First-principles data

## atomic H adsorbed on Ru(0001) precovered with 2.5 chd per nm², 1.59 nm² cell, chd: 1,3-cyclohexadiene
optB88-vdW//rev-vdW-DF2 results
remark: the same calculation in rev-vdW-DF2 missed its lab check on clean surfaces
formation energy (against H2(g)): -0.45 eV